compound, space group, functional, total magnetic moment per atom [μ_B/atom]
Mo2TaAgS6, Cm, hybrid DFT (HSE06), 0.00